Calculated properties

silicon, pair made of a carbon interstitial and a substitutional gallium dopant, charge 0, spin 1/2, about C2v symmetry, nucleus: Si with 4 Si at 2.36 to 2.37 Å, 4.95 Å from the atom with the most spin, mean of 4 alike by r2SCAN on HSE06 geometries (remark: the isotropic part lacks core polarization) -> isotropic ²⁹Si hyperfine coupling a -5.93 MHz, axial ²⁹Si hyperfine coupling b (A∥ = a + 2b) -0.24 MHz
4H-SiC (P63mc), interstitial Ti, 4H polytype, charge +1, spin 3/2, about C3v symmetry, nucleus: Si with 4 C at 1.86 to 1.97 Å and 1 Ti at 2.47 Å, 2.47 Å from the atom with the most spin, mean of 3 alike by DD-PBE0 on HSE06 geometries (remark: the isotropic part lacks core polarization) -> isotropic ²⁹Si hyperfine coupling a 7.69 MHz, axial ²⁹Si hyperfine coupling b (A∥ = a + 2b) 0.35 MHz
β-silicon nitride (No. 176), pair made of boron incorporated on the silicon sublattice and boron incorporated on the silicon sublattice, charge -1, spin 1/2, about Cs symmetry, nucleus: Si with 4 N at 1.73 to 1.81 Å, 1.81 Å from the atom with the most spin by DD-PBE0 on HSE06 geometries (remark: the isotropic part lacks core polarization) -> isotropic ²⁹Si hyperfine coupling a 34.4 MHz, axial ²⁹Si hyperfine coupling b (A∥ = a + 2b) -0.62 MHz